First-principles data

AgAlS<sub>2</sub> [No. 156], +1.5% axial strain along [0001] at fixed cross-section
functional: GGA-PBEsol
average nearest-neighbor distance: 2.410 Å
smallest first-neighbour distance of silver: 2.417 Å
longest center-to-vertex distance in the Ag coordination polyhedron: 2.680 Å